Calculated properties

formula & system & functional & remark & effective correlation energy U (charge +1) [eV] \\
\hline
Si on C's site near the interface of nitrided SiO2 on the polar faces of 4H-SiC & 3.1 Å into the 4H-SiC from interface 2, the C face, (000-1), of 4H-SiC against nitrided SiO2, at a site bonded to 4 Si & HSE & one site in one model; not converged with the cell's size; a broken-symmetry spin state; this method missed its lab check & 0.24 \\